Simulation summary

Ta5Nb5Ru2 [P2/c], 2 + 2 superlattice by r2SCAN meta-GGA => mean distance from Ta to its 8 nearest neighbours 2.822 Å, mean distance from Nb to its 8 nearest neighbours 2.820 Å